Calculated properties

When Na3SI [Pm-3m] (started as R32) is calculated with GGA-PBE, the calculated smallest direct gap is 2.480 eV.

When a freestanding sheet of CuBr (at the lattice parameters of CuI) is calculated with PBEsol+D3, the ionization energy is 5.16 eV.

We ran GGA-PBEsol on Ti5Nb [Pmm2] ((001) plane strained biaxially by -3%) and found that its longest distance from Ti to its first shell of neighbours is 3.069 Å and its strain normal to the (001) plane is 2.564 %.

We ran HSE06@PBE on Ge2SbS2I3 [Cmcm] and found that its calculated band gap is 1.36 eV.

We ran HSE06@PBE on Ta2NbAsO10 [Amm2] ((001) plane strained biaxially by -1.5%) and found that its calculated band gap is 4.95 eV.

We ran GGA-PBE on a freestanding sheet of BN (+0.75% equibiaxial in-plane strain) and found that its ionization energy is 5.85 eV.

When In3GaAs4 [Pmmm] (at 3 GPa) is calculated with GGA-PBE, the density of states within about 0.2 eV of the Fermi level is 0.394 states/eV per atom.

When SiO2 [P6222] (-2% biaxial strain in the (10-10) plane) is calculated with MACE-MPA-0 (machine-learned potential), the energy relative to the unstrained cell is 7.535 meV/atom and the mean in-plane stress, positive in tension is -4.320 GPa.

We ran GGA-PBEsol on In2PSb [R3m] (remark: doubtful) and found that its density of states within about 0.2 eV of the Fermi level is 0.045 states/eV per atom.

When BrF3 [Cmc21] (under uniaxial strain of +2% in the [001] direction) is calculated with rev-vdW-DF2, the electron effective mass is 1.47 electron masses.

We ran GGA-PBEsol on a sheet of NbSe2 (+1% biaxial strain in its plane) (remark: without LO-TO splitting) and found that its highest zone-center phonon is 288 cm⁻¹.

We ran Stillinger-Weber (force field) on Cd4Hg2SeS5 [P3m1] and found that its volume is 25.4 Å³ per atom.

We ran r²SCAN on hexagonal Dy2O3 and found that its largest spin moment on one atom is 4.833 μB.

When TaNbTiN3 [P-62c] is calculated with GGA-PBE, the calculated band gap is 0.00 eV.

We ran GW (G₀W₀@PBE) on HfTiO4 [P-4m2] (at the lattice parameters of HfSnO4) and found that its calculated smallest direct gap is 3.807 eV.

When TiW4Ru5 [P4/mmm] ((001) plane strained biaxially by +2.4%) is calculated with r²SCAN (remark: doubtful), the energy relative to the unstrained cell is 21.42 meV/atom.

When B27 TiSi (under uniaxial strain of -0.8% in the [010] direction) is calculated with r²SCAN, the density of states within about 0.2 eV of the Fermi level is 0.280 states/eV per atom, the energy relative to the unstrained cell is 0.755 meV/atom and the uniaxial stress, positive in tension is -1.817 GPa.

When SnSi5 [P3m1] ((0001) plane strained biaxially by +1%) is calculated with LDA, the energy relative to the unstrained cell is 2.267 meV/atom and the mean in-plane stress, positive in tension is 1.753 GPa.

We ran HSE06@PBE on Sn2CO6 [C222] (pressurized to 6 GPa) and found that its calculated smallest direct gap is 3.393 eV.

When BaTiO3 (P4mm) is measured, the formation enthalpy is -1659.8 kJ/mol (298 K). We ran GGA-PBEsol on BaTiO3 [P63/mmc] and found that its formation energy is -3.19 eV per atom.

When Ni2GeSi [Pmc21] is calculated with GGA-PBE, the volume is 13.0 Å³ per atom.

We ran PET-OMAD-S (machine-learned potential) on Sr2NbTiO6 [P4/mmm] (+2% uniaxial strain along [001], other dimensions held) and found that its energy relative to the unstrained cell is 4.899 meV/atom and its uniaxial stress, positive in tension is 6.134 GPa.

When NiFe [Cm] ((001) plane strained biaxially by -2%) is calculated with PET-OMat-S (machine-learned potential), the energy relative to the unstrained cell is 6.894 meV/atom and the mean in-plane stress, positive in tension is -5.085 GPa.

We ran LDA on Hf3ZrO8 [C2/m] and found that its lattice constant a is 9.578 Å, its lattice constant b is 6.383 Å, its lattice constant c is 4.789 Å, its density is 8.560 g/cm³, its mean distance to the nearest neighbour is 2.066 Å and its β of the conventional cell is 90.07 °.